Simulation summary

Crystal, Space group, Functional, Remark, Bulk elastic modulus [GPa]
Ti4Sr2PbBaO12, "P4/mmm, no. 123", MACE-MPA-0+D3(BJ) (machine-learned potential), -, 180
AgBiO2, R-3m, MACE-MPA-0 (machine-learned potential), -, 76
Mo2TiHfC4, "C2/m, no. 12", PBE, -, 282
BiCu4Sb3S8, "Pm, no. 6", PET-OMAD-S (machine-learned potential), -, 59
Ni3FeTi2O8, "C2/m, no. 12", CHGNet 0.3.0 (machine-learned potential), -, 140
B4AsN3, P-43m, LDA, -, 278
GaVC2, R3m, PET-OMat-S (machine-learned potential), -, 155
HgSnCO, R3m, PBE, -, 98
MnCoBi3Sb, Pm, SevenNet-l3i5 (machine-learned potential), doubtful: it relaxed to a cell whose proportions differ from the given one's by over 8%, 61
GaAl5In2, "Fmmm, no. 69", PET-OMat-S (machine-learned potential), -, 48
Cu3Al4, C2/m, EAM (force field), doubtful: it relaxed to a cell whose proportions differ from the given one's by over 8%, 158
Pt4GeSi3, "P21/m, no. 11", PET-OMAD-S (machine-learned potential), -, 179
Al4CuPt, "R-3m, no. 166", PET-MAD-S 1.6 (machine-learned potential), -, 107
PtCo2Fe, "Pmmm, no. 47", EAM (force field), -, 179
NiCoGeSi, "Pmc21, no. 26", MACE-MPA-0 (machine-learned potential), -, 159
Sn3Zr2S5Se5, "P3m1, no. 156", PET-OMat-S+D3(BJ) (machine-learned potential), -, 36